Simulation summary

[BEEF-vdW on rescaled rev-vdW-DF2 geometries] subsurface F interstitial in W(100), 1.2 F atoms/nm², most stable site up to 2.15 Å deep (remark: the same calculation in rev-vdW-DF2 missed its lab check on pure metals): F absorption energy relative to gas-phase HF − ½ H2 (negative = exothermic) = 4.96 eV, E − E(F on surface) = 6.76 eV